Simulation summary

compound	symmetry	case	functional	result
CuLiB₂C₂	Imm2	+0.8% [001] uniaxial strain	PBEsol	volume 8.1 A^3/atom
ordered Ge₀.₅Sn₀.₂₅Si₀.₂₅O₂	Pm	+1% equibiaxial strain in (001)	PBEsol	average electron effective mass 0.24 mₑ
Hg₂La	P6/mmm	-1% equibiaxial strain in (0001)	r2SCAN	electronic density of states near the Fermi level (within about 0.2 eV) 0.751 states/eV per atom; mean magnitude of the group velocity on the Fermi surface 4.944 10⁵ m/s; elastic strain energy 2.259 meV per atom; average in-plane stress (σxx + σyy)/2 (tensile > 0) -1.289 GPa
In₂ScYN₄	Pmm2	-	optB88-vdW	formation energy -1.13 eV atom⁻¹
Li7Sn2	Cmmm	-	PET-OMAD-S (machine-learned potential)	Hill shear modulus 22.03 GPa; VRH Young's modulus 52.35 GPa; Poisson's ratio (Hill) 0.188; vL (polycrystal) 4.324 km s⁻¹; polycrystalline transverse sound velocity 2.680 km s⁻¹; θD from elastic constants 340.8 K
TaSbO₅	Cmmm	-	SevenNet-l3i5 (machine-learned potential)	polycrystalline transverse sound velocity 3.375 km s⁻¹; θD from elastic constants 465.8 K
cubic BaZrO3	Pm-3m	-2.4% uniaxial strain along [111]	PBEsol	directionally averaged hole effective mass (harmonic mean) 1.186 mₑ; elastic strain energy 6.237 meV per atom; uniaxial stress (+ tensile, − compressive) -5.515 GPa
L12 PtNi3	Pm-3m	at 2 GPa	PBEsol	electronic density of states near the Fermi level (within about 0.2 eV) 1.616 states/eV per atom; near-EF spin polarization -68.30 %; highest spin magnetic moment among all atomic sites 0.711 Bohr magnetons